* surface reaction Sc(CH3)I2* + H* ⟶ ScI2* + CH4* on the Al/Sc-terminated Al3Sc(111) slab: rev-vdW-DF2 (remark: the saddle is only one stage's, and another may be higher; DFT didn't follow the whole path) Sc-C distance in the transition state (breaking bond) 2.32 Å, C-H distance in the transition state (forming bond) 1.60 Å, magnitude of the transition state's imaginary frequency (rigid slab) 1005 cm-1, net Bader charge on the adsorbate in the transition state -0.65 e, zero-point correction to the forward barrier -0.01 eV